Crystal  System  Method  Remark  Result
amorphous InGaZnO_x (In/Ga/Zn molar ratio 5/1/3)  O atom (bonded to 4 In; 2.63 Å from the defect) at interstitial H (charge -1; as H on metal; nearest metals In at 1.9 Å, In at 1.9 Å, In at 2.5 Å, In at 2.8 Å and Zn at 3.3 Å)  LAK on r²SCAN geometries  such values missed their lab check; a learned potential made the glass; usually not the lowest form at this charge  quadrupole coupling C_Q of ¹⁷O -2.10 MHz
a-InGaZnO₄ (cooling rate 270 K/ps)  O atom (bonded to 1 In and 3 Zn; 2.69 Å from the defect) at an O vacancy holding two H (charge +2; as one H on metal and a hydroxyl; the missing O was bonded to 2 In, 1 Ga and 1 Zn; nearest metals Ga at 1.7 Å, Zn at 2.2 Å, In at 2.3 Å, In at 2.3 Å and In at 3.7 Å)  r2SCAN meta-GGA  such values missed their lab check; a learned potential made the glass  quadrupole coupling C_Q of ¹⁷O 3.04 MHz; field-gradient asymmetry η 0.17
amorphous In-Ga-O with In:Ga = 1:1  O atom (bonded to 1 In and 2 Ga; to 2 In and 2 Ga without the defect; 2.31 Å from the defect) at an O vacancy holding one H (charge +1; as H on metal; the missing O was bonded to 1 In and 2 Ga; nearest metals Ga at 1.8 Å, In at 2.0 Å, Ga at 2.7 Å, Ga at 3.0 Å and In at 3.2 Å)  r2SCAN meta-GGA  such values missed their lab check; a learned potential made the glass; the sign means little, as η is near 1  quadrupole coupling C_Q of ¹⁷O 3.80 MHz; field-gradient asymmetry η 0.91
amorphous InGaZnO_x (In/Ga/Zn molar ratio 4/2/3)  O atom (bonded to 2 Ga and 1 Zn; 3.23 Å from the defect) at an O vacancy holding one H (charge +1; as H on metal; the missing O was bonded to 1 In, 1 Ga and 1 Zn; nearest metals Ga at 1.9 Å, Zn at 2.3 Å, In at 2.6 Å, Zn at 3.0 Å and In at 3.5 Å)  HSE06 on r²SCAN geometries  such values missed their lab check; a learned potential made the glass  quadrupole coupling C_Q of ¹⁷O 4.71 MHz
amorphous In-Zn-O with In:Zn = 1:2  O atom (bonded to 1 In and 2 Zn at 1.94 to 2.03 Å), defect-free, melt-quenched sample 1  HSE06 on r²SCAN geometries  such values missed their lab check; a learned potential made the glass  quadrupole coupling C_Q of ¹⁷O 3.91 MHz
amorphous InGaZnO_x (In/Ga/Zn molar ratio 2/1/3)  O atom (bonded to 2 In and 1 Zn; 3.88 Å from the defect) at interstitial H (charge -1; as a hydroxyl; nearest metals Zn at 2.3 Å, Zn at 2.4 Å, Zn at 2.5 Å, In at 2.5 Å and Zn at 2.7 Å)  r2SCAN meta-GGA  such values missed their lab check; a learned potential made the glass; it may ionize in a larger cell; metals trap two of the electrons, and in HSE06 such forms are almost never as stable as charge +1; includes a lasting rearrangement of the glass  quadrupole coupling C_Q of ¹⁷O 5.61 MHz; field-gradient asymmetry η 0.33
amorphous InGaZnO_x (In/Ga/Zn molar ratio 5/1/6)  O atom (neighbours In at 2.12 Å (which has 4 O), In at 2.19 Å (5 O), In at 2.26 Å (4 O), In at 2.46 Å (5 O); 2.33 Å from the defect) at an O vacancy (charge 0; the missing O was bonded to 4 In; nearest metals In at 1.5 Å, In at 2.1 Å, In at 2.2 Å, In at 2.6 Å and Zn at 3.7 Å)  r2SCAN meta-GGA  such values missed their lab check; a learned potential made the glass  quadrupole coupling C_Q of ¹⁷O 3.16 MHz; field-gradient asymmetry η 0.21
amorphous Ga2O3  O atom (bonded to 3 Ga; 2.88 Å from the defect) at an O vacancy (charge 0; the missing O was bonded to 3 Ga; nearest metals Ga at 1.5 Å, Ga at 1.6 Å, Ga at 2.2 Å, Ga at 3.4 Å and Ga at 3.5 Å)  r2SCAN meta-GGA  such values missed their lab check; a learned potential made the glass  quadrupole coupling C_Q of ¹⁷O 5.96 MHz; field-gradient asymmetry η 0.20
amorphous InGaZnO_x (In/Ga/Zn molar ratio 10/1/1)  O atom (bonded to 4 In; to 3 In and 1 Zn without the defect; 2.72 Å from the defect) at interstitial H (charge -1; as a hydroxyl; nearest metals In at 2.6 Å, Ga at 2.6 Å, Ga at 2.8 Å, In at 2.8 Å and In at 3.1 Å)  HSE06 on r²SCAN geometries  such values missed their lab check; a learned potential made the glass; it may ionize in a larger cell; metals trap two of the electrons, and in HSE06 such forms are almost never as stable as charge +1; includes a lasting rearrangement of the glass  quadrupole coupling C_Q of ¹⁷O 3.19 MHz
amorphous In-Ga-O with In:Ga = 2:1  O atom (bonded to 2 In and 2 Ga; 3.41 Å from the defect) at an O vacancy holding one H (charge +1; as H on metal; the missing O was bonded to 2 In and 1 Ga; nearest metals In at 2.0 Å, In at 2.1 Å, Ga at 2.8 Å, In at 3.1 Å and Ga at 3.2 Å)  r2SCAN meta-GGA  such values missed their lab check; a learned potential made the glass; includes a lasting rearrangement of the glass; the sign means little, as η is near 1  quadrupole coupling C_Q of ¹⁷O 2.15 MHz; field-gradient asymmetry η 0.93
amorphous InGaZnO_x (In/Ga/Zn molar ratio 2/1/2)  O atom (bonded to 3 In and 1 Ga; 2.85 Å from the defect) at an O vacancy (charge 0; the missing O was bonded to 2 In, 1 Ga and 1 Zn; nearest metals Zn at 1.5 Å, In at 1.9 Å, Ga at 2.5 Å, In at 2.6 Å and Zn at 3.1 Å)  r2SCAN meta-GGA  such values missed their lab check; a learned potential made the glass  quadrupole coupling C_Q of ¹⁷O -1.68 MHz; field-gradient asymmetry η 0.65
amorphous InGaZnO_x (In/Ga/Zn molar ratio 2/3/1)  O atom (bonded to 2 In, 1 Ga and 1 Zn at 1.88 to 2.28 Å), defect-free, melt-quenched sample 2  r2SCAN meta-GGA  such values missed their lab check; a learned potential made the glass  quadrupole coupling C_Q of ¹⁷O -3.02 MHz; field-gradient asymmetry η 0.37
amorphous In-Zn oxide (In:Zn = 1:1)  O atom (bonded to 1 In and 3 Zn at 1.93 to 2.18 Å) (the lower in coupling of 2 such), defect-free, quenched sample 2  LAK on r²SCAN geometries  such values missed their lab check; a learned potential made the glass  quadrupole coupling C_Q of ¹⁷O -1.87 MHz
amorphous In-Ga-O with In:Ga = 3:1  O atom (bonded to 1 In and 2 Ga; 3.51 Å from the defect) at interstitial H (charge +1; as a hydroxyl; nearest metals Ga at 2.5 Å, In at 2.7 Å, Ga at 2.9 Å, Ga at 3.2 Å and In at 3.2 Å)  LAK on r²SCAN geometries  such values missed their lab check; a learned potential made the glass  quadrupole coupling C_Q of ¹⁷O 4.63 MHz
amorphous InGaZnO_x (In/Ga/Zn molar ratio 1/2/1)  O atom (of a hydroxyl; neighbours Ga at 1.93 Å (which has 5 O), In at 2.33 Å (4 O); H at 0.975 Å; 0.98 Å from the defect) at interstitial H (charge -1; as a hydroxyl; nearest metals Ga at 2.5 Å, Ga at 2.6 Å, Zn at 2.6 Å, In at 2.8 Å and Ga at 2.8 Å)  LAK on r²SCAN geometries  such values missed their lab check; a learned potential made the glass; it may ionize in a larger cell; metals trap two of the electrons, and in HSE06 such forms are almost never as stable as charge +1  quadrupole coupling C_Q of ¹⁷O -6.29 MHz; field-gradient asymmetry η 0.47
amorphous InGaZnO_x (In/Ga/Zn molar ratio 2/1/1)  O atom (bonded to 2 In and 2 Zn; 2.89 Å from the defect) at an O vacancy (charge 0; the missing O was bonded to 3 In and 1 Zn; nearest metals Zn at 1.7 Å, In at 2.1 Å, In at 2.1 Å, In at 2.6 Å and In at 3.5 Å)  r2SCAN meta-GGA  such values missed their lab check; a learned potential made the glass  quadrupole coupling C_Q of ¹⁷O 1.68 MHz; field-gradient asymmetry η 0.55
amorphous InGaZnO_x (In/Ga/Zn molar ratio 1/1/4)  O atom (bonded to 1 Ga and 3 Zn; 2.89 Å from the defect) at interstitial H (charge -1; as H on metal; nearest metals Ga at 1.5 Å, In at 2.3 Å, Zn at 2.5 Å, Zn at 2.5 Å and Zn at 3.1 Å)  LAK on r²SCAN geometries  such values missed their lab check; a learned potential made the glass; usually not the lowest form at this charge; includes a lasting rearrangement of the glass  quadrupole coupling C_Q of ¹⁷O -3.16 MHz
amorphous In-Ga-O with In:Ga = 1:5  O atom (bonded to 3 Ga at 1.87 to 1.98 Å), defect-free, melt-quenched sample 2  r2SCAN meta-GGA  such values missed their lab check; a learned potential made the glass  quadrupole coupling C_Q of ¹⁷O 4.70 MHz; field-gradient asymmetry η 0.20
amorphous InGaZnO_x (In/Ga/Zn molar ratio 3/2/1)  O atom (bonded to 2 In and 1 Ga at 1.94 to 2.07 Å), defect-free, melt-quenched sample 2  HSE06 on r²SCAN geometries  such values missed their lab check; a learned potential made the glass  quadrupole coupling C_Q of ¹⁷O 6.08 MHz